DFT results

Within HSE06 on r²SCAN+rVV10 geometries, a free-standing (001) film of 4 cation layers cut from polar orthorhombic (Pca21) HfO2 (polar axis c, with 2 H2O taken up on each face and 1 × (H⁺ taken off on the positive face and H⁺ added on the negative face) per 26 Å² cell) (remark: not checked against measurements) is found to have a γ_surf (mean of both faces, relative to the crystal and free H2O at 0 K) of -0.10 J m-2, a formation energy relative to monoclinic P21/c bulk and gas-phase H2O at 0 K of 30.4 meV per cation and a parent-crystal ΔE vs. bulk monoclinic (P21/c) of 72.4 meV per cation.
an unsupported 8-cation-layer ZrO2 (110) slab cleaved from the monoclinic P21/c phase (1 O adsorbed as peroxide per 39 Å² cell on each surface) was studied in PBEsol on r²SCAN+rVV10 geometries (remark: not checked against measurements), where its γ_surf (mean of both faces, relative to the crystal and free O2 at 0 K) equals 1.42 J m-2, its formation energy relative to monoclinic P21/c bulk and gas-phase O2 at 0 K equals 426.3 meV per cation, its adsorption energy per O atom as peroxide, relative to the bare film and O2 (negative if favorable) equals 0.108 eV and its abs(E_vac(top face) − E_vac(bottom face)) equals 0.00 eV.